Task: estimate the HSE result for Pd2AuSn (space group P4/mmm, #123).
Answer: electronic DOS in a window of about ±0.4 eV centered on the Fermi energy 0.408 states/eV per atom

Task: estimate the HSE result for Au_Mo in molybdenum hemicarbide (space group P-31m, #162) (1 of 18 replaced) (remark: doubtful: the cell isn't fully relaxed).
Answer: substitution energy E_sub 2.69 eV

Task: estimate the r²SCAN result for Ga_Al (12-fold site) in CoAg2Al2 (space group I4mm, #107) (1 of 10 replaced).
Answer: substitution energy E_sub 0.31 eV

Task: estimate the r²SCAN result for Ta7Mo5 (space group Cmmm, #65).
Answer: unit-cell edge length a 6.490 angstrom, lattice parameter b 19.45 angstrom and unit cell dimension c 3.213 angstrom

Task: estimate the r²SCAN result for YCoRhB2C (space group I-4m2).
Answer: crystal density 6.877 g/cm^3, ⟨d_NN⟩ 1.886 angstrom, average distance from Rh to its 4 nearest neighbors 2.129 angstrom and average distance from Co to its 4 nearest neighbors 2.129 angstrom

Q: What does HSE give for Ca_Mg (site 4 of 4) in Mg7ZnO8 (space group P4/mmm, #123) (1 of 28 replaced)?
A: The unit-cell edge length a is 4.237 angstrom, the unit cell dimension c is 8.460 angstrom, the mean dopant-site bond length (CN = 6) is 2.219 angstrom and the ΔV/V (per-atom volumes) is 1.660 %.

Task: estimate the EAM (force field) result for AgCu6 (space group Immm, #71).
Answer: Hill shear modulus 39.68 GPa, Hill-averaged Young's modulus 108.4 GPa, Hill-averaged Poisson ratio 0.366, speed of sound (longitudinal, polycrystalline) 4.535 km s⁻¹, transverse sound velocity v_t of the polycrystalline aggregate 2.083 km s⁻¹ and Debye temperature from elastic constants 299.6 K

Task: estimate the GGA-PBEsol result for Hf4C2AsTe (space group P-6m2, #187).
Answer: elastic constant C33 317.0 GPa, elastic constant C44 145.6 GPa, Hill-averaged Poisson ratio 0.227, speed of sound (longitudinal, polycrystalline) 5.158 km s⁻¹, transverse sound velocity v_t of the polycrystalline aggregate 3.066 km s⁻¹ and Debye temperature from elastic constants 399.1 K

Q: What does DFT-LDA give for neutral V_Ga in PdCuGaO4 (space group Imma, #74) (supercell of 28 atoms) (remark: doubtful: the moment doesn't fit the electron count, so bands are partly filled on this k-mesh)?
A: The M_tot per cell is 1.952 Bohr magnetons and the max. atomic spin moment m_s is 0.386 Bohr magnetons.

Q: What does HSE give for the (101) surface of TaPd5Al4 (space group P4/mmm) (11.6 Å film) (remark: doubtful: it includes the strain energy of another functional's geometry)?
A: The specific surface energy is 1.95 J m⁻².

Q: What does vdW-DF2 give for the Y2NiZnO6(11-20) surface (space group R-3, #148) (10.9-Å-thick slab) (remark: doubtful: it includes the strain energy of another functional's geometry)?
A: The specific surface energy is 0.97 J m⁻².

Q: What does r²SCAN+D3(BJ) give for a sheet of Mo2SSeTe2 (space group Cm) (2 layers)?
A: The electron effective mass m* is 0.61 m_e.